DFT results

DD-PBE0 run on O-site N dopant in a-InGaZnO4, where the host O had one 2.02 Å bond to Ga and three bonds to In of 2.11, 2.16 and 2.29 Å (remark: a learned potential made the glass; not checked against measurements, and a related check on crystals missed; a single hole may be bound too weakly; one site in one model; includes a lasting rearrangement of the glass) finished: effective Hubbard correlation energy U of the defect = -0.39 eV